Calculated properties

| compound | system | theory | remark | electron-impact ionization rate coefficient (Maxwellian electrons, kT = 2 eV) [m³/s] | electron-impact ionization rate coefficient (Maxwellian electrons, kT = 3 eV) [m³/s] | electron-impact ionization rate coefficient (Maxwellian electrons, kT = 5 eV) [m³/s] | electron-impact ionization rate coefficient (Maxwellian electrons, kT = 10 eV) [m³/s] |
|---|---|---|---|---|---|---|---|
| gaseous LaOF | name: fluorooxolanthanum | binary-encounter-Bethe (BEB) theory on Hartree-Fock orbitals with an ωB97M-V threshold | not checked against measurements; Hartree-Fock's electronic state may differ from DFT's | 3.2e-16 | 2.2e-15 | 1.2e-14 | 5.7e-14 |
| gaseous WClBr4 | name: tetrabromochlorotungsten | binary-encounter-Bethe (BEB) theory on Hartree-Fock orbitals with an ωB97M-V threshold | not checked against measurements; its ionization threshold is unsure; Hartree-Fock's electronic state may differ from DFT's | 6.9e-16 | 5.4e-15 | 3.4e-14 | 1.7e-13 |
| gaseous SbMe2(NCO) | name: (isocyanato)dimethylantimony | binary-encounter-Bethe (BEB) theory on Hartree-Fock orbitals with an ωB97M-V threshold | not checked against measurements | 3.9e-16 | 2.9e-15 | 1.8e-14 | 9.3e-14 |
| gaseous HfCl(NMe2)3 | name: chlorotris(dimethylamido)hafnium | binary-encounter-Bethe (BEB) theory on Hartree-Fock orbitals with an ωB97M-V threshold | not checked against measurements; Hartree-Fock's electronic state may differ from DFT's | 1.3e-15 | 7.9e-15 | 4.4e-14 | 2.2e-13 |
| gaseous CoH(chd) | name: (1,3-cyclohexadiene)hydridocobalt | binary-encounter-Bethe (BEB) theory on Hartree-Fock orbitals with an ωB97M-V threshold | not checked against measurements; Hartree-Fock's electronic state may differ from DFT's | 6.3e-16 | 4.1e-15 | 2.3e-14 | 1.1e-13 |
| gaseous CoCp(NH3) | name: ammine(cyclopentadienyl)cobalt | binary-encounter-Bethe (BEB) theory on Hartree-Fock orbitals with an ωB97M-V threshold | not checked against measurements; Hartree-Fock's electronic state may differ from DFT's | 2e-15 | 8.5e-15 | 3.4e-14 | 1.3e-13 |
| gaseous InH(OH) | name: hydrido(hydroxo)indium | binary-encounter-Bethe (BEB) theory on Hartree-Fock orbitals with an ωB97M-V threshold | not checked against measurements | 3.2e-16 | 1.9e-15 | 1e-14 | 4.6e-14 |
| gaseous NiBr | name: nickel monobromide | binary-encounter-Bethe (BEB) theory on Hartree-Fock orbitals with an ωB97M-V threshold | not checked against measurements; Hartree-Fock's electronic state may differ from DFT's | 5.2e-16 | 3.3e-15 | 1.6e-14 | 6.8e-14 |
| gaseous RuBr3 | name: ruthenium tribromide | binary-encounter-Bethe (BEB) theory on Hartree-Fock orbitals with an ωB97M-V threshold | not checked against measurements; Hartree-Fock's electronic state may differ from DFT's | 5.3e-16 | 4.2e-15 | 2.6e-14 | 1.2e-13 |
| gaseous Ge(O)Me | name: methyloxogermanium | binary-encounter-Bethe (BEB) theory on Hartree-Fock orbitals with an ωB97M-V threshold | not checked against measurements; its ionization threshold is unsure | 2.7e-16 | 1.9e-15 | 1.1e-14 | 5.3e-14 |
| gaseous Hf(NH2)3 | name: triamidohafnium | binary-encounter-Bethe (BEB) theory on Hartree-Fock orbitals with an ωB97M-V threshold | not checked against measurements; Hartree-Fock's electronic state may differ from DFT's | 1.5e-15 | 6.6e-15 | 2.7e-14 | 1.1e-13 |
| gaseous SnH3(SiMe3) | name: trihydrido(trimethylsilyl)tin | binary-encounter-Bethe (BEB) theory on Hartree-Fock orbitals with an ωB97M-V threshold | not checked against measurements | 4.9e-16 | 3.9e-15 | 2.5e-14 | 1.3e-13 |